Q: What does r2SCAN+rVV10 give for the reaction C3H9OSi* + H2O → C3H10OSi + OH* at a full inhibitor layer of (diethylamino)trimethylsilane (bound by SiMe3(NEt2) + H* → SiC3H9* + C4H11N; 2.5 per nm²) on a-HfO2 with a surface OH coverage of 6.7 per nm² (1.19 nm² cell) (remark: one patch of a glass that a learned potential made)?
A: The r(O–Hf) for the bond formed, product structure is 2.00 Å.